low-density amorphous structure of InGaZnO₄ at 4.75 grams per cubic centimetre, Zn atom (bonded to 4 O at 1.90 to 2.07 Å), no defects, quench #5; HSE06 on r²SCAN geometries (remark: such values missed their lab check; a learned potential made the glass); C_Q(⁶⁷Zn) -23.1 MHz